Computed values

We ran r2SCAN on Mo2Ni21B6 in Fm-3m and found that its V/N is 9.7 Å3/atom. When the Y6Mg3O2N2H2Se6(-212) surface in P-1 is calculated with r2SCAN, the E_surf is 0.63 J/m^2. We ran r2SCAN on Re3MnIr4 in Pmm2 and found that its mean E_vac for a set of vacancies is 2.73 eV. We ran r2SCAN+rVV10 on AsS3 in P4132 and found that its formation energy from the elements is -0.01 eV/atom. We ran r2SCAN+U on Ca2Co3O8 in P2/c and found that its computed direct band gap is 1.35 eV. We ran r2SCAN on MgHf4Nb6Sn4C8 in R-3m and found that its mass density is 9.08 g/cc, its decomposition energy ΔE_d (compound minus competing phases) is 53 meV atom⁻¹, its energy of cohesion is 6.72 eV/atom and its DOS at E_F is 0.43 per eV per atom. We ran r2SCAN+rVV10 on Pt7Te in I4/mmm and found that its net spin moment is 0.00 μB/atom. When Ag11Cu4Ta4SbTe20 in P-4 is calculated with r2SCAN+rVV10, the V/N is 29.6 Å3/atom. We ran r2SCAN on Sc2Hf14Ga5C10Br in P63/mmc and found that its modulus of rigidity (G) is 114 GPa and its Young's modulus is 276 GPa. When CuNbW2Se6 in P63/mcm is calculated with r2SCAN+rVV10, the formation energy from the elements is -0.61 eV/atom. We ran r2SCAN on Mg2CdS3 in Cmc21 and found that its formation energy from the elements is -1.37 eV/atom. We ran PBEsol on Al23O7 in P3m1 and found that its mass density is 3.02 g/cc, its decomposition energy ΔE_d (compound minus competing phases) is 80 meV atom⁻¹ and its DOS at E_F is 0.25 per eV per atom. When wurtzite ZnO in P63mc is calculated with r2SCAN's bands and phonons, by Fröhlich's formula, the Fröhlich coupling constant α of the more strongly coupled carrier (r2SCAN phonons) is 2.0. When CuZnGaSi3S3 in C2/m is calculated with r2SCAN+rVV10, the mass density is 3.62 g/cc, the decomposition energy ΔE_d (compound minus competing phases) is 44 meV atom⁻¹ and the energy of cohesion is 4.10 eV/atom. When ZrNbCAs in P-6m2 is calculated with r2SCAN, the formation energy from the elements is -0.96 eV/atom. We ran r2SCAN+rVV10 on KTi6Nb3Pb3Sn2 in C2/m and found that its mass density is 7.49 g/cc, its decomposition energy ΔE_d (compound minus competing phases) is 45 meV atom⁻¹, its energy of cohesion is 4.72 eV/atom and its DOS at E_F is 0.88 per eV per atom.